{"formula": "orthorhombic Sc3IrS6", "sg": "Fdd2", "xc": "G₀W₀@r2SCAN", "calculated smallest vertical QP gap minus fundamental QP gap (G₀W₀ without e–h interaction) [eV]": 0.00}
{"formula": "monoclinic LaInTi2Sb2O12", "sg": "P2/c", "xc": "G₀W₀@r2SCAN", "calculated smallest vertical QP gap minus fundamental QP gap (G₀W₀ without e–h interaction) [eV]": 0.09}
{"formula": "monoclinic TiV2MoO10", "sg": "P21", "xc": "G₀W₀@r2SCAN", "calculated smallest vertical QP gap minus fundamental QP gap (G₀W₀ without e–h interaction) [eV]": 0.18}
{"formula": "orthorhombic Ga4Al2O7", "sg": "Cmc21", "xc": "G₀W₀@r2SCAN", "calculated smallest vertical QP gap minus fundamental QP gap (G₀W₀ without e–h interaction) [eV]": 0.00}
{"formula": "monoclinic Cs2GeTeSe2", "sg": "C2/m", "xc": "G₀W₀@r2SCAN", "calculated smallest vertical QP gap minus fundamental QP gap (G₀W₀ without e–h interaction) [eV]": 0.07}
{"formula": "monoclinic AsS2", "sg": "P21", "xc": "G₀W₀@r2SCAN", "calculated smallest vertical QP gap minus fundamental QP gap (G₀W₀ without e–h interaction) [eV]": 0.00}
{"formula": "monoclinic Ga5O6N", "sg": "C2/m", "xc": "G₀W₀@r2SCAN", "calculated smallest vertical QP gap minus fundamental QP gap (G₀W₀ without e–h interaction) [eV]": 0.03}
{"formula": "orthorhombic GaO", "sg": "Pbca", "xc": "G₀W₀@r2SCAN", "calculated smallest vertical QP gap minus fundamental QP gap (G₀W₀ without e–h interaction) [eV]": 0.00}